{"compound": "rhombohedral LAO", "space_group": "R-3c, No. 167", "system": "hafnium–vacancy defect pair (HfAl–VLa), lowest-energy configuration for each charge state", "method": "DD-r²SCAN", "remark": "rough, as the host's stress is far from linear; the supercell may bias an open shell's anisotropy; not checked against measurements", "slope of the formation energy with tensile biaxial strain in the (001) plane (charge -1, Fermi level at the valence band top) [meV/%]": -225, "slope of the formation energy with tensile strain under uniaxial stress along [100] (charge -1, Fermi level at the valence band top, minimum over orientations) [meV/%]": -174, "slope of the formation energy with tensile strain under uniaxial stress along [100] (charge -1, Fermi level at the valence band top, maximum over orientations) [meV/%]": 14}